First-principles data

With TASK, we obtain for a near-interface Si vacancy, SiO₂ on relaxed (001) Si₀.₅Ge₀.₅ (0.8 Å into the Si0.5Ge0.5 from interface 2, at a site bonded to 1 Ge + 2 O + 1 Si) (remark: one site in one model; shallow levels aren't counted; the defect moves or rebonds away from this site) an equilibrium trap charge state with the Fermi level at E_v of Si₀.₅Ge₀.₅ of 0.00 e and a thermodynamically stable charge state at E_F = E_CBM in Si₀.₅Ge₀.₅ of -2 e. With TASK, we obtain for a Si vacancy with added H near the interface of pseudomorphic Si0.5Ge0.5 on Si(001) (3.4 Å into the Si from interface 1) (remark: one site in one model; shallow levels aren't counted) an equilibrium trap charge state with the Fermi level at E_v of Si₀.₅Ge₀.₅ of 0.00 e and a thermodynamically stable charge state at E_F = E_CBM in Si₀.₅Ge₀.₅ of -2 e.